When alpha-La3Al11 is calculated with r2SCAN, the ε″ (interband, 3 eV) is 17 and the ε″ (interband, 5 eV) is 6.4.
When Zr4CuC2 (Cmcm) is calculated with r2SCAN, the ρλ figure of merit along the worst transport axis is 33.7 ×10⁻¹⁶ Ω m².
When La2NiGa7 (I4_1md) is calculated with r2SCAN, the mean Bader effective charge QB of La is 1.47 e, the mean Bader effective charge QB of Ni is -0.71 e and the mean Bader effective charge QB of Ga is -0.32 e.
When HfTaC2 (R-3m) is calculated with r2SCAN, the colour parameter L* is 58, the a* coordinate in CIELAB color space is 9, the b* value is -6 and the C*ab is 11.
When Cu4AgAl3 (Pmma) is calculated with r2SCAN, the reflectance trough wavelength is 670 nm and the reflectivity at the dip is 54 %.
We ran r2SCAN+U on CsNiTiOF5 (Imma) and found that its energy separation to the next valence band of the same spin is 0.00 eV.
We ran r2SCAN on Ba2PdIn3 (Cm) and found that its orbital-resolved DOS at EF for Ba 5d (eV⁻¹ per Ba atom) is 0.27, its orbital-resolved DOS at EF for Pd 4d (eV⁻¹ per Pd atom) is 0.12, its orbital-resolved DOS at EF for In 5s (eV⁻¹ per In atom) is 0.035 and its orbital-resolved DOS at EF for In 5p (eV⁻¹ per In atom) is 0.27.
We ran r2SCAN on La3Al2Si2 (C2/m) and found that its net magnetization is 0.00 Bohr magnetons per atom.
We ran r2SCAN+rVV10 on La2PdTe3 (Pnma) and found that its energy above the convex hull is 0.0 meV atom⁻¹, its cohesive energy is 5.01 eV per atom, its mass per unit volume is 7.24 g/cm^3 and its formation energy per atom including spin-orbit coupling is -1.598 eV per atom.
When Ca2Pd3P (R-3m) is calculated with r2SCAN (remark: metallic, and in good metals electrons carry most of the heat), the K/G is 3.04, the longitudinal sound velocity is 4.69 km/s, the S-wave velocity VS is 2.24 km/s, the average sound velocity is 2.52 km/s, the Debye characteristic temperature is 287 K and the minimum lattice thermal conductivity is 0.74 W/(m K).
We ran r2SCAN on Y4FeIn (C2/c) and found that its orbital-resolved DOS at EF for Y 4d (eV⁻¹ per Y atom) is 0.71, its orbital-resolved DOS at EF for Fe 3d (eV⁻¹ per Fe atom) is 0.61, its orbital-resolved DOS at EF for In 5s (eV⁻¹ per In atom) is 0.017 and its orbital-resolved DOS at EF for In 5p (eV⁻¹ per In atom) is 0.42.
When CuNi5Te8 (F-43m) is calculated with r2SCAN, the volume-normalised absorption cross-section of a small spherical particle in water over 400–700 nm is 25 μm²/μm³ and the volume-normalised absorption cross-section of a small spherical particle in water over 700–1350 nm is 6.2 μm²/μm³.
When InZrS2 (R3m) is calculated with r2SCAN, the In 5s PDOS per atom integrated over occupied states is 1.6, the EF-referenced center of mass of the occupied In 5s partial DOS is -4.23 eV, the In 5p PDOS per atom integrated over occupied states is 1.2, the Zr 4d PDOS per atom integrated over occupied states is 2.8, the S 3p PDOS per atom integrated over occupied states is 4.6 and the EF-referenced center of mass of the occupied S 3p partial DOS is -4.07 eV.
When Sr2Cu6P5 (I4/mmm) is calculated with r2SCAN, the ε″ (interband, 0.5 eV) is 24, the ε″ (interband, 0.75 eV) is 9.6, the ε″ (interband, 1 eV) is 4.3, the ε″ (interband, 1.25 eV) is 6.7, the ε″ (interband, 1.5 eV) is 9.6 and the ε″ (interband, 2 eV) is 12.
When K3AgS2 (R-3c) is calculated with r2SCAN+rVV10, the E(VB) − E(VB−1) is 0.00 eV.
When kalicinite (KHCO3) is calculated with r2SCAN+rVV10, the stiffness coefficient c11 is 39.2 GPa, the stiffness coefficient c12 is 19.5 GPa, the stiffness coefficient c13 is 34.4 GPa, the stiffness coefficient c22 is 57.3 GPa, the stiffness coefficient c23 is 24.1 GPa and the stiffness coefficient c33 is 55.6 GPa.
When Ti8Co3Al4 (P-4m2) is calculated with r2SCAN, the orbital-resolved DOS at EF for Ti 3d (eV⁻¹ per Ti atom) is 0.74, the orbital-resolved DOS at EF for Co 3d (eV⁻¹ per Co atom) is 0.51 and the orbital-resolved DOS at EF for Al 3p (eV⁻¹ per Al atom) is 0.25.
When RbSrInO3 (Cmcm) is calculated with r2SCAN, the electron effective mass mn* (density of states) is 0.39 m_0, the NC (300 K) is 6.1e+18 per cm³, the E_CB2 − E_CB1 is 2.87 eV, the valence-band hole effective mass is 2.7 m_0, the mh* (DOS) is 6.5 m_0 and the effective DOS Nv (T = 300 K) is 4.2e+20 per cm³.
When full-Heusler LuNi2Sn is calculated with r2SCAN, the shear modulus of elasticity is 46.1 GPa, the Young's modulus is 124 GPa, the Poisson's ratio ν is 0.34, the mass per unit volume is 10.7 g/cm^3, the inverse volume compressibility is 132 GPa and the elastic anisotropy index Aᵁ is 0.03.
We ran r2SCAN on HfMoFe (Imma) and found that its electronic DOS at the Fermi energy is 0.68 per eV per atom.
When LiAuCl4 (C2/c) is calculated with r2SCAN, the heat of formation is -1.01 eV per atom.
When mottramite (PbCuVO4(OH)) is calculated with r2SCAN, the me* is 11.00 m_0.
We ran r2SCAN+rVV10 on Y4SbSe3 (Cmmm) and found that its Fermi-level density of states g(EF) in the presence of SOC is 0.42 per eV per atom.
When CaZn3 (Cmcm) is calculated with r2SCAN, the ρλ figure of merit along the worst transport axis is 15.4 ×10⁻¹⁶ Ω m².